First-principles data

Within transition-state theory on r2SCAN+rVV10, the reaction [C5H7O2]* + Ru(tmm)(CO)3 → [C5H7O2]Ru(tmm)(CO)2* + CO (Ru(tmm)(CO)3 = tricarbonyl(trimethylenemethane)ruthenium) at a full inhibitor layer of acetylacetone (enol) (bound by Hacac + NH2* → C5H7O2* + NH3; 3.4 per nm²) on amorphous Si3N4 with 4.3 NH2 and 4.3 NH per nm² (1.16 nm² cell, gas at 10 Pa) (remark: not checked against measurements; from a constrained structure, not a true saddle; its edge-sharing tetrahedra may be unusually reactive; one patch of a glass that a learned potential made; the slab has a lower form; with estimated vibrations) is found to have a Arrhenius activation energy of the reaction from the adsorbed state (250 °C) of 1.86 eV, a log10 of the prefactor of the reaction from the adsorbed state in s⁻¹ (250 °C) of 13.5, a log10 of the rate constant of the reaction from the adsorbed state in s⁻¹ (250 °C) of -4.5, a log10 of the reverse rate constant in s⁻¹ (250 °C) of 5.3 and a log10 of the reaction probability per collision (250 °C) of -18.5.

Substitutional platinum neighboring interstitial sodium in diamond cubic Si [#227] (N↑ − N↓ equivalent to 0 μB at q = +1 and 1 μB at q = 0) was studied in DD-r2SCAN (remark: the spin is unsure; such values missed their lab check), where its emission width at 0 K (electron capture at charge +1) equals 0.11 eV.

Within r2SCAN, the asymmetric 104° (2 -3 5)/(-1 0 -1) GB in MnP-type NiSi with interstitial C (site ranked 1 of 147 by stability with a machine-learned interatomic potential (1 = most stable), 0.79 solute atoms/nm²) (remark: may depend on the cell's size) is found to have a shortest C-Si distance of 1.84 Å, a Bader charge of the C solute of -2.67 e and a Voronoi volume of the C solute of 9.7 Å³.

Within r2SCAN-D4//ωB97X-D3(BJ), the gas-phase ion-pair formation e⁻ + Sc(NH2) → Sc⁺ + NH2⁻ + e⁻ (remark: not checked against measurements; an electronic state is unsure) is found to have a thermochemical threshold energy at 0 K of 9.40 eV.

Within optB88-vdW//rev-vdW-DF2, the surface reaction BH2OC(CH3)(CHC(CH3)(O))_ads → acac_ads + BH2_ads on Co(0001) (acac: acetylacetonate) (remark: the same calculation in rev-vdW-DF2 missed its lab check) is found to have an activation barrier from the adsorbed reactant of 0.80 eV and an energy of the transition state relative to the gas-phase reactant of -0.67 eV.

Within B2GP-PLYP-D3(BJ)//ωB97X-D3(BJ), the removal of one iodine atom from an isolated SnBr3I molecule to leave SnBr3 (remark: not checked against measurements) is found to have a bond dissociation energy at 0 K of 2.37 eV.

Within HSE06, a scandium dopant on a molybdenum site in 2H-MoS2 [#194] (remark: not checked against measurements) is found to have a highest stable charge of 0.00 e and a lowest stable charge of -2 e.

the reaction CH2N* → HCN* + H* on Si-terminated NiSi2(111) was studied in optB88-vdW//rev-vdW-DF2 (remark: not checked against measurements), where its reaction energy (each species adsorbed separately) equals 0.48 eV.

the antipolar Pbca phase of ZrO2 with 6.25% Ti substitution on the cation sublattice (on a (001) polar-phase template at +1% epitaxial strain, in its own energetically favored orientation, one Zr30Ti2O64 quasirandom configuration) was studied in HSE06 on r2SCAN+rVV10 geometries (remark: not checked against measurements), where its energy relative to the polar Pca21 film equals 4.6 meV per formula unit.

the reaction Rh(C2H4)2(Cp)* → Rh(C2H4)(Cp)* + C2H4* on Rh(111) precovered with 1.9 (Cp) per nm² (in-plane cell area 1.57 nm²) was studied in harmonic transition-state theory on rev-vdW-DF2 (remark: this method missed its lab check on clean surfaces' barriers; only an estimate, as no saddle converged; may be too fast, as any rise to the separated fragments isn't counted), where its log10 of the forward rate constant in s⁻¹ (200 °C) equals 3.7, its log10 of the forward rate constant in s⁻¹ (300 °C) equals 5.7 and its log10 of the forward rate constant in s⁻¹ (400 °C) equals 7.1.

MoCp adsorbed on Si-terminated Mo3Si(110) was studied in RPBE//rev-vdW-DF2 (remark: the same calculation in rev-vdW-DF2 missed its lab check), where its formation energy (against Mo(s), CH4(g) and H2(g)) equals 5.47 eV.

Within PBE0-D3(BJ)//ωB97X-D3(BJ), the gas-phase dissociation Mg(tBu)Cl → Mg(tBu) + Cl (remark: not checked against measurements) is found to have a bond dissociation energy at 0 K of 4.64 eV.

an isolated pair of neutral Ne and Ga atoms (lowest electronic state found, spin-unrestricted) was studied in scalar-relativistic r2SCAN, where its expectation value of S² (1.6 Å apart) equals 0.76, its expectation value of S² (1.8 Å apart) equals 0.76, its expectation value of S² (2 Å apart) equals 0.76, its expectation value of S² (2.2 Å apart) equals 0.76, its expectation value of S² (2.4 Å apart) equals 0.76 and its expectation value of S² (2.6 Å apart) equals 0.76.

An O atom (of a hydroxyl; neighbours Zn at 2.00 Å (which has 4 O), Zn at 2.03 Å (4 O), Zn at 2.08 Å (6 O); H at 1.002 Å; 1.0 Å from the defect) at interstitial H (charge +1; as a hydroxyl; nearest metals Zn at 2.4 Å, Zn at 2.4 Å, Zn at 2.5 Å, Zn at 2.7 Å and Zn at 2.8 Å) in amorphous In-Ga-Zn oxide (In:Ga:Zn = 1:1:4) (1 eV broadening, energy scale calibrated to ZnO's measured peak) was studied in r2SCAN with a full core hole (remark: such values missed their lab check; a learned potential made the glass), where its onset of the O K-edge absorption (where the cross-section reaches 0.25 Mb) equals 533.55 eV, its centroid of the O K-edge absorption (over 528 to 548 eV) equals 539.68 eV, its peak energy of the O K-edge absorption (1st of 2 peaks) equals 539.2 eV and its peak energy of the O K-edge absorption (2nd of 2 peaks) equals 545.9 eV.

Within HSE06 on r2SCAN geometries, an In atom (bonded to 6 O; 2.89 Å from the defect) at interstitial H (charge -1; as a hydroxyl; nearest metals In at 2.6 Å, In at 2.6 Å, Zn at 2.7 Å, In at 2.7 Å and In at 2.9 Å) in amorphous In-Zn oxide (In:Zn = 1:1) (remark: such values missed their lab check, which had only other elements; a learned potential made the glass; it may ionize in a larger cell; metals trap two of the electrons, and in HSE06 such forms are almost never as stable as charge +1; the sign means little, as η is near 1) is found to have a quadrupole coupling C_Q of ¹¹⁵In of 145 MHz.

Within DD-PBE0 on HSE06 geometries, a phosphorus dopant on an oxygen site in wurtzite ZnO [#186] (charge 0, spin 1/2, about C1 symmetry, nucleus: Zn with 3 O at 1.94 to 1.97 Å and 1 P at 2.27 Å, 2.27 Å from the atom with the most spin) (remark: the isotropic part lacks core polarization) is found to have an isotropic ⁶⁷Zn hyperfine coupling a of 15.8 MHz and an axial ⁶⁷Zn hyperfine coupling b (A∥ = a + 2b) of 5.76 MHz.